First-principles data

Q: What does perturbation theory for the Raman spectrum (r²SCAN, on rev-vdW-DF2's modes) give for SnClF (tin(II) chloride fluoride) (space group Pnma, no. 62)?
A: The area of the dominant Raman line normalised to that of the whole spectrum is 40 %.

Q: What does perturbation theory for the Raman spectrum (r²SCAN, on rev-vdW-DF2's modes) give for HgCl2 (space group Pnma)?
A: The area of the dominant Raman line normalised to that of the whole spectrum is 51 %.